Computed values

Calculations on a V_Si defect in the near-interface region of SiO2-on-Si0.75Ge0.25(001) with Si0.75Ge0.25 pseudomorphically strained to Si (5.0 Å into the Si0.75Ge0.25 from interface 1, at a site bonded to 1 Ge + 3 Si) with HSE06 (remark: one site in one model; a nearby site is lower; a lower state of another sort isn't counted; not converged with the cell's size; this method missed its lab check) yield a transition level above valence band of amorphous SiO2 (0/-1) of 3.97 eV and a transition level below conduction band of amorphous SiO2 (0/-1) of 3.50 eV. Calculations on the ligand transfer F* + ZrCl4 → Cl* + ZrFCl3, which hands Cl to a top Zn atom (originally bonded to 4 F and 1 O) on fluorine-passivated wurtzite ZnO(10-10) with 11.9 fluorine atoms per nm² (1.34 nm² cell) with r²SCAN+rVV10 (remark: this method missed its lab check on barriers; a higher saddle may lie on the way; a more strongly bound state lies off this path; the surface is metastable, as it has a lower form) yield an overall barrier (largest rise from any state to a later one, desorption included) of 1.71 eV. With r²SCAN molecular dynamics, we obtain for the recoil ejection of Ta from the surface of bare cubic TaN(100) (kick along the outward normal to the Ta atom, which has 5 Ta-N bonds to the surface and lies 0.35 Å below the highest atom, 0.77 nm² cell at 0 K) (remark: not checked against measurements; r2SCAN probably overstates the slab's magnetism) an outward kinetic energy left to the Ta once it has escaped (estimated after a recoil of 9.477 eV) of 0.14 eV and an outward kinetic energy left to the Ta once it has escaped (estimated after a recoil of 13.27 eV) of 4.02 eV. Calculations on Ta diffusion along the Σ11 (113)[1-10] symmetric tilt grain boundary in fcc Ir with r2SCAN (remark: this method missed its lab check) yield a segregation energy from its most stable site in bulk Ir (negative if bound) of -0.06 eV. Calculations on an O atom (neighbours Ga at 1.82 Å (which has 5 O), Ga at 1.97 Å (5 O), In at 2.09 Å (5 O)) in amorphous In-Ga oxide (In:Ga = 1:2) (defect-free, quenched sample 5, 1 eV broadening, energy scale calibrated to ZnO's measured peak) with LAK with a full core hole on r²SCAN geometries (remark: not checked against measurements; a learned potential made the glass) yield a peak cross-section of the O K-edge absorption (1st of 2 peaks) of 0.76 Mb and a peak cross-section of the O K-edge absorption (2nd of 2 peaks) of 0.90 Mb. Calculations on the Ta monomer at an A step (square microfacet) on Pd(111) with PBEsol (remark: the same calculation in r2SCAN+rVV10 missed its lab check on metal adatoms; the adatom is metastable, as it's lower once it enters or rearranges the surface) yield an adsorption energy at the step's foot, from the free atom (negative if bound) of -9.820 eV. With r²SCAN-D4/SMD//B3LYP-D4, we obtain for the aqueous cleavage of the Si-N bond of SiF3-N(SiH3)2 (a cluster model of silicon nitride) by water (no further explicit waters, etchant at 1 mol/L, associative path) (remark: this method missed its lab check; ωB97M-V's Si-N barriers are far below those from measured etch rates) a Gibbs energy barrier at 25 °C (largest rise from the reactants or any minimum reached first) of 103.0 kJ/mol and a log10 of the Eyring rate per bond in s⁻¹ (25 °C, in pure water) of -5.3. Calculations on iridium on the hafnium site in m-HfO2 (charge 0, spin 1/2, about C1 symmetry, nucleus: O with 1 Ir at 1.97 Å and 2 Hf at 2.07 to 2.09 Å, 1.97 Å from the atom with the most spin) with DD-PBE0 on HSE06 geometries yield an isotropic ¹⁷O hyperfine coupling a of -2.35 MHz, an axial ¹⁷O hyperfine coupling b (A∥ = a + 2b) of -5.18 MHz, a quadrupole coupling eQVzz/h of ¹⁷O of -5.63 MHz and a net spin on the atom (in its Voronoi cell) of 0.022 electrons. Calculations on the tin–copper complex (Sn_Si–Cu_i) in α-quartz SiO2 (charge +2, spin 1/2, about C1 symmetry, nucleus: O with 1 Si at 1.67 Å, 1 Sn at 1.97 Å and 1 Cu at 2.09 Å, 2.09 Å from the atom with the most spin) with r²SCAN on HSE06 geometries yield a quadrupole coupling eQVzz/h of ¹⁷O of 5.41 MHz and a net spin on the atom (in its Voronoi cell) of 0.057 electrons. With a mean-field microkinetic model on rev-vdW-DF2 (worse than guessing on published processes), we obtain for thermal ALD of MoSi2 on Mo/Si-terminated tetragonal MoSi2(110) from MoCl5, then SiH3Cl (doses: 10 Pa for 2 s then 100 Pa for 10 s, with 5 s purges) (remark: this model missed its lab check; some by-products' volatility is assumed; no growth of MoSi2; that may be false, as this functional puts deposition too far uphill; the amount may depend on the film's assumed reach) a net Mo growth per cycle (100 °C) of 0.00 atoms/nm², a net Si growth per cycle (100 °C) of 0.00 atoms/nm², a net Mo growth per cycle (200 °C) of 0.00 atoms/nm², a net Si growth per cycle (200 °C) of 0.00 atoms/nm², a net Mo growth per cycle (300 °C) of 0.035 atoms/nm² and a net Si growth per cycle (300 °C) of 0.070 atoms/nm². With binary-encounter-Bethe (BEB) theory on G0W0 levels//ωB97X-D3(BJ), we obtain for gaseous Ru(CO)2(PF3) (name: dicarbonyl(trifluorophosphine)ruthenium) (remark: not checked against measurements) a peak total electron-impact ionization cross section of 18.5 Å² and an electron energy at the peak of the ionization cross section of 92 eV. With PBEsol + Kubo-Greenwood, we obtain for Sb randomly substituted for Al in Al3Sc (Pm-3m, cubic) (2.9 per 100 lattice sites, or 4% of the Al sites, atoms at rest, averaged over directions) (remark: the extrapolation to zero broadening is over 20% unsure) a residual resistivity of 9.0 μΩ cm and a residual resistivity per defect concentration of 3.1 μΩ cm per % of sites. With r²SCAN on HSE06 geometries, we obtain for the scandium–vacancy complex (Sc_Al–V_N) in AlN (charge -1, spin 1, about Cs symmetry, nucleus: Al with 4 N at 1.86 to 1.90 Å, 5.3 Å from the atom with the most spin, mean of 2 alike) a quadrupole coupling eQVzz/h of ²⁷Al of 2.20 MHz and a net spin on the atom (in its Voronoi cell) of 0.010 electrons. Calculations on a missing nitrogen atom with 2 added fluorine atoms near the interface of SiO2 with the polar faces of GaN (1.3 Å into the GaN from interface 1, the Ga face, (0001), of GaN against SiO2) with HSE06 (remark: one site in one model) yield a net spin moment (charge state -1) of 0.00 μB. Calculations on the reaction Al(CH3)2(Cp)* → Al(CH3)(Cp)* + CH3* on Al-terminated Ni2Al3(10-11) with harmonic transition-state theory on RPBE//rev-vdW-DF2 yield a log10 of the backward rate constant in s⁻¹ (300 °C, per site at unit coverages) of 8.7 and a log10 of the reaction probability per collision from the gas (300 °C) of -4.0. With LAK on r²SCAN geometries, we obtain for InP (F-43m) with F on 3.12% of the P sites (6.1×10²⁰ cm⁻³) (periodic array of neutral dopants, at the undoped r2SCAN+rVV10 lattice, site symmetry mm2, no spin-orbit coupling) (remark: not checked against measurements; another form is close in energy, and other methods may prefer it; one dopant per cell can't show mixed charge states) a number of free carriers per dopant in the host's bands of 0.00. With r²SCAN with HSE06 band edges, we obtain for sulfur on the oxygen site in bromellite (BeO) (remark: the host's gap may be too narrow) a transition level above valence band (+1/0) of 1.79 eV and a transition level below conduction band (+1/0) of 7.77 eV. With rev-vdW-DF2, we obtain for Al(C2H5)(CH3O) adsorbed on Al-terminated D023-ZrAl3(110) a net Bader charge on the adsorbate of -0.48 e, a work function change on adsorption (one adsorbate per 1.47 nm²) of -0.29 eV and a highest harmonic wavenumber of the adsorbate of 3022 cm-1. Calculations on c-BN:S (F-43m) with S_N on 1.56% of N sites, 1.3×10²¹ cm⁻³ (periodic array of neutral dopants, at the undoped r2SCAN lattice, no spin-orbit coupling) with HSE06 on r²SCAN geometries (remark: not checked against measurements) yield a dopant scattering potential for electrons (rms matrix element times cell volume, between states 1.74 Å⁻¹ apart and 0.00 eV from the band edge) of 14 eV Å³. With r²SCAN+rVV10//rev-vdW-DF2, we obtain for SiH2I2(ads) on (Co,Si)-terminated CoSi(100) with I preadsorbed at 5.1 nm⁻² (1.17 nm² cell) (remark: the same calculation in rev-vdW-DF2 missed its lab check on clean surfaces; it may split as it lands; the search may have missed a lower arrangement of the layer; the slab's lower magnetic state isn't used) an adsorption energy (negative if bound) of -0.43 eV. With binary-encounter-Bethe (BEB) theory on G0W0 levels//ωB97X-D3(BJ), we obtain for gaseous TeMe (name: methyltellurium) (remark: not checked against measurements) a total electron-impact ionization cross section at 8 eV of 0.00400 Å², a total electron-impact ionization cross section at 10 eV of 0.737 Å², a total electron-impact ionization cross section at 12 eV of 1.71 Å², a total electron-impact ionization cross section at 15 eV of 3.13 Å², a total electron-impact ionization cross section at 20 eV of 5.28 Å² and a total electron-impact ionization cross section at 30 eV of 7.81 Å². With rev-vdW-DF2, we obtain for an ordered monolayer of the alcohol C10H5F17O (R-OH → RO* + ½ H2, R = 1H,1H,2H,2H-perfluorodecyl) on pristine Cu(111) (3.64 molecules per nm², 2 per cell) a number of gauche bonds in the tails of 0 per cell, a mean number of bonds to the surface of 3 per molecule and a mean bond length from the molecule's O to the surface's Cu of 2.03 Å. With DD-r²SCAN, we obtain for Si on Y's site next to a vacancy of Y in cubic Y2O3 (Ia-3) (in its lowest form at each charge) (remark: not checked against measurements) a lowest principal value of the elastic dipole (positive if it expands the crystal) (charge -2, Fermi level at the valence band top) of -9.2 eV, a middle principal value of the elastic dipole (positive if it expands the crystal) (charge -2, Fermi level at the valence band top) of -1.5 eV and a highest principal value of the elastic dipole (positive if it expands the crystal) (charge -2, Fermi level at the valence band top) of 0.4 eV. With TASK, we obtain for Mg replacing Ga near the interface between an Al2O3 overlayer and GaN(0001) (3.5 Å into the GaN from interface 1, the Ga face, (0001), of GaN against Al2O3) (remark: one site in one model; one charge is only metastable; the same calculation in HSE06 missed its lab check) a transition level above valence band of GaN (0/-1) of -0.16 eV. With TASK, we obtain for a missing O atom near the SiO2-on-4H-SiC interface on the polar faces (model 3) (0.8 Å into the amorphous SiO2 from interface 1, the Si face, (0001), of 4H-SiC against SiO2, at a site bonded to 2 Si) (remark: one site in one model; a metastable level in HSE06; the same calculation in HSE06 missed its lab check) a transition level above valence band of 4H-SiC (+2/+1) of 0.23 eV. Calculations on one Y adatom on O/TiN(111) (θ_O = 1 ML, O on the sites of the next N layer) with transition-state theory on r²SCAN+rVV10 (remark: this method missed its lab check on barriers; an idealized termination) yield a rate per path of hopping in the easiest direction (25 °C) of 0.0078 s⁻¹, a rate per path of hopping in the easiest direction (100 °C) of 7.7 s⁻¹, a rate per path of hopping in the easiest direction (250 °C) of 20000 s⁻¹ and a rate per path of hopping in the easiest direction (400 °C) of 1.5e+06 s⁻¹. Calculations on an O atom (bonded to 1 In and 2 Ga; to 2 In and 2 Ga without the defect; 3.28 Å from the defect) at an O vacancy (charge 0; the missing O was bonded to 1 In, 1 Ga and 2 Zn; nearest metals Ga at 1.3 Å, Zn at 1.8 Å, Zn at 1.9 Å, In at 2.4 Å and In at 3.3 Å) in amorphous In-Ga-Zn oxide (In:Ga:Zn = 2:3:1) with r2SCAN (remark: not checked against measurements; a learned potential made the glass; with the core hole its sign may differ) yield an initial-state O 1s binding-energy shift (relative to its element's mean in the defect-free film) of 0.41 eV and an initial-state O 1s binding-energy shift (relative to the same atom without the defect) of -0.36 eV. With ωB97M-V/C-PCM//B3LYP-D4, we obtain for Ga-As bond breaking by H3PO4(aq) in GaAs modeled as a Ga(OH)2(H2O)-AsH2 cluster (6 further explicit waters, etchant at 1 mol/L, a path on which the metal first binds the new group) (remark: this method missed its lab check; includes the metal's uptake of water; the metal may hold too few waters) a Gibbs energy of the reactant complex relative to the separated reactants (25 °C) of -14.9 kJ/mol, a Gibbs energy of the first transition state relative to the separated reactants (Ga-O forms, 25 °C) of 8.9 kJ/mol, a Gibbs energy of the first intermediate relative to the separated reactants (with the bond whole and a new group other than water on the metal, 25 °C) of -37.4 kJ/mol, a Gibbs energy of the second transition state relative to the separated reactants (H transfer, 25 °C) of 56.9 kJ/mol, a Gibbs energy of the second intermediate relative to the separated reactants (with the bond whole and a new group other than water on the metal, 25 °C) of 3.7 kJ/mol and a Gibbs energy of the product complex relative to the separated reactants (25 °C) of -19.5 kJ/mol. Calculations on the band of the W-F stretch of F bonded to W (the lower in wavenumber of 2 such; one mode per cell) at the reacting site after the step O-H* + O-WF5* → (O)2WF4* + HF (earlier: WF6 binds at O-H and loses F as HF) on amorphous InGaZnO4 with 6.9 OH/nm² (1.2 nm² cell) with PBEsol (remark: such values missed their lab check in r2SCAN+rVV10; one small patch, and a learned potential made the glass; the product may have lower forms) yield a harmonic wavenumber of 605 cm-1. Calculations on gaseous Se(NH2)(NEtMe) (name: amido(ethylmethylamido)selenium) with binary-encounter-Bethe (BEB) theory on G0W0 levels//ωB97X-D3(BJ) (remark: not checked against measurements) yield an electron-impact ionization rate coefficient (Maxwellian electrons, kT = 2 eV) of 7.9e-16 m³/s, an electron-impact ionization rate coefficient (Maxwellian electrons, kT = 3 eV) of 5.3e-15 m³/s, an electron-impact ionization rate coefficient (Maxwellian electrons, kT = 5 eV) of 3e-14 m³/s and an electron-impact ionization rate coefficient (Maxwellian electrons, kT = 10 eV) of 1.4e-13 m³/s. With HSE06, we obtain for near-interfacial O_i defect in an a-HfO2/a-Al2O3 stack (0.9 Å into the amorphous HfO2 from interface 1, bonded to 1 Hf + 1 O at charge +2, bonded to 2 Al + 1 Hf at charge -2) (remark: one site in one model; a metastable level; includes a wider rearrangement of the stack; not converged with the cell's size; its depth differs with its charge; this method missed its lab check; includes rebonding) a mass-weighted displacement ΔQ between the charge states (0/-1) of 32.1 amu^½ Å. With r²SCAN with a full core hole, we obtain for an O atom (neighbours Ga at 1.84 Å (which has 4 O), Zn at 1.95 Å (4 O), Zn at 1.97 Å (5 O), Zn at 2.35 Å (5 O)) in amorphous mixed oxide of indium, gallium and zinc in the atomic proportions 1:3:6 (defect-free, quenched sample 5, 1 eV broadening, energy scale calibrated to ZnO's measured peak) (remark: not checked against measurements; a learned potential made the glass) a peak cross-section of the O K-edge absorption (1st of 3 peaks) of 1.59 Mb, a peak cross-section of the O K-edge absorption (2nd of 3 peaks) of 0.49 Mb and a peak cross-section of the O K-edge absorption (3rd of 3 peaks) of 0.37 Mb.